Formula, Symmetry, Case, Functional, Remark, Result, experiment
NiAlSn, F4̄3m, -, r2SCAN meta-GGA, -, elastic modulus C44 57.28 GPa; Poisson's ratio from the Hill-averaged bulk and shear moduli 0.292; longitudinal sound speed in the polycrystalline material 5.400 km s⁻¹; transverse wave speed cT in a polycrystalline solid 2.928 km s⁻¹; elastic Debye temperature θD 377.9 K, -
Hg2Zn3Te5, R3m, -, rSCAN, doubtful: it includes the strain energy of another functional's geometry, formation energy per atom -0.39 eV per atom, -
NS₂, P4₂nm, -, r2SCANh, -, calculated direct band gap 2.314 eV, -
Rb₂FeF₅, P4/mmm, -1.5% uniaxial deformation along [001], HSE06 hybrid DFT, -, magnetization M 0.00 μ_B/atom, -
Fe₂Co₅Ni₅, C2/m, +1% biaxial strain parallel to (010), DFT (PBEsol), -, volume per atom 10.6 Å³/atom, -
VWMn₄, P3̄m1, keeping the NbWMn₄ lattice, MACE-MPA-0 (machine-learned potential), -, Voigt–Reuss–Hill shear modulus 72.83 GPa; Hill Young's modulus EH 189.3 GPa; elastic modulus C11 253.0 GPa; elastic modulus C12 110.7 GPa; elastic modulus C13 105.3 GPa; elastic modulus C33 269.6 GPa, -
IrPt₂AgAl₄, Pmmm, -, DFT (PBEsol), -, theoretical density 11.49 g cm⁻³; mean distance to the closest neighbouring atom 2.640 Å; lattice parameter along the a axis 3.007 Å; b 5.838 Å; unit-cell parameter c 6.568 Å; average distance from the Ir site to its 8 nearest neighbors 2.634 Å, -
spinel nickel germanate, -, at p = 5 GPa, HSE06 hybrid DFT, -, magnetization M 0.57 μ_B/atom, -
TaNbTe, P4mm, -, vdW-DF3-opt1, -, density of states within about 0.2 eV of the Fermi energy 0.766 states/eV per atom, -
bismuth telluride, P2₁/m, -, optB88-vdW, -, hole conductivity effective mass (directional harmonic mean) 0.363 m_0, Bi2Te3 (R-3m): hole mass 0.2 m_e (300 K)
In₄Al₃Sb₇, R3m, -1.5% biaxial strain parallel to (0001), HSE06 hybrid DFT, -, volume per atom 31.8 Å³/atom, -
TaPt2Se3Te3, Cm, -, r2SCAN+D3(BJ), -, minimum first-shell coordination distance d_min of Ta 2.454 Å; distance from Ta to its farthest first-shell neighbor 2.836 Å, -